Calculated properties

1. β-HfMo2O8 (space group C2/c): r²SCAN electron density-of-states effective mass 2.0 m_0, effective conduction band density of states (300 K) 6.9e+19 cm⁻³, gap to the next-higher conduction band 0.16 eV, mh* 3.8 m_0, m*_DOS,h 6.2 m_0, VB effective density of states at 300 K 3.9e+20 cm⁻³